Calculated properties

FeCo₃Ni₂ (C2/m), (100) face, 10.4 Å film by r2SCAN -> D(E) averaged from about 0.2 eV below to about 0.2 eV above EF 0.923 states/eV per atom, spin polarization around the Fermi energy -70.32 %, highest spin magnetic moment among all atomic sites 2.856 μB
Co₂ZnSn₄ (R3̄m), (101̄1) face, 7.2 Å film by optPBE-vdW -> D(E) averaged from about 0.2 eV below to about 0.2 eV above EF 0.720 states/eV per atom
W₃MoCr₂ (P4/mmm) by v2-sregTM -> D(E) averaged from about 0.2 eV below to about 0.2 eV above EF 0.534 states/eV per atom
BaIrPtGa₂ (P4/nmm), (100) face, 6.6 Å film by r2SCAN (remark: doubtful) -> D(E) averaged from about 0.2 eV below to about 0.2 eV above EF 0.432 states/eV per atom
Ta₄AlSi (I422), (100) face, 12.4 Å film by LDA -> D(E) averaged from about 0.2 eV below to about 0.2 eV above EF 0.769 states/eV per atom
TaMo2S6 (Cm), sheet, 2 layers by HISS -> D(E) averaged from about 0.2 eV below to about 0.2 eV above EF 0.194 states/eV per atom
Sc₂Ir₆B (Fm3̄m) by HSE06 -> D(E) averaged from about 0.2 eV below to about 0.2 eV above EF 0.325 states/eV per atom
Pd6NiAl2 (Fmmm) by HSE06 -> D(E) averaged from about 0.2 eV below to about 0.2 eV above EF 0.386 states/eV per atom
HgSnBi₂, thin (112̄0)-oriented layer, about 9 Å thick ({110} on the underlying cubic axes) by r2SCAN (remark: doubtful) -> D(E) averaged from about 0.2 eV below to about 0.2 eV above EF 0.591 states/eV per atom
Ta₃Nb₂VC₆ (C2/m), (010) face, 14.0 Å film by r2SCAN -> D(E) averaged from about 0.2 eV below to about 0.2 eV above EF 0.434 states/eV per atom
TaAu₄ (I4/mmm), (110) face, 4.1 Å film by PBEsol (remark: doubtful) -> D(E) averaged from about 0.2 eV below to about 0.2 eV above EF 0.775 states/eV per atom
Ag₃ZnIn₈ (Pm3̄m), (111) face, 7.5 Å film by LDA (remark: doubtful) -> D(E) averaged from about 0.2 eV below to about 0.2 eV above EF 0.372 states/eV per atom
Ga₂Al₃O₈ (C2/m), (100) face, 13.5 Å film by HSEsol -> D(E) averaged from about 0.2 eV below to about 0.2 eV above EF 0.390 states/eV per atom
Tl₂CrF₆ (P3̄m1), (101̄1) face, 10.4 Å film by WC -> D(E) averaged from about 0.2 eV below to about 0.2 eV above EF 0.735 states/eV per atom, spin polarization around the Fermi energy 100 %, highest spin magnetic moment among all atomic sites 1.938 μB
CoCu₄Al₅ (C2/m), (100) face, 15.0 Å film by WC -> D(E) averaged from about 0.2 eV below to about 0.2 eV above EF 0.410 states/eV per atom
Nb₂WTiC₄ (R3m), (112̄0) face, 4.6 Å film by PBEsol -> D(E) averaged from about 0.2 eV below to about 0.2 eV above EF 0.523 states/eV per atom
Pt2NiCu3 (I41/amd), (001) surface, 11.0 Å film by r2SCAN+rVV10 -> D(E) averaged from about 0.2 eV below to about 0.2 eV above EF 0.955 states/eV per atom
ZrAu₃ (Pmmn), (100) face, 12.0 Å film by r2SCAN+SOC -> D(E) averaged from about 0.2 eV below to about 0.2 eV above EF 0.572 states/eV per atom
TiIrAl₂, thin (100)-oriented layer, about 8 Å thick, with Pt for the outermost Al by PBEsol -> D(E) averaged from about 0.2 eV below to about 0.2 eV above EF 0.526 states/eV per atom
Pd₂Au₂Bi, thin (100)-oriented layer, about 14 Å thick (on the ordered crystal's own axes), with Cu for the outermost Au by PBEsol -> D(E) averaged from about 0.2 eV below to about 0.2 eV above EF 0.529 states/eV per atom
Cr2C (R-3m), (11-20) surface, 4.1 Å film by r2SCAN -> D(E) averaged from about 0.2 eV below to about 0.2 eV above EF 1.181 states/eV per atom
Y₆Al₂C (Fm3̄m) by HSE06 -> D(E) averaged from about 0.2 eV below to about 0.2 eV above EF 0.610 states/eV per atom
SrMgLaIn (F-43m), (110) surface, 8.4 Å film by HSE06 -> D(E) averaged from about 0.2 eV below to about 0.2 eV above EF 0.643 states/eV per atom
InAlS2 (I4/mcm), (100) surface, 11.7 Å film by SCAN+rVV10 -> D(E) averaged from about 0.2 eV below to about 0.2 eV above EF 0.077 states/eV per atom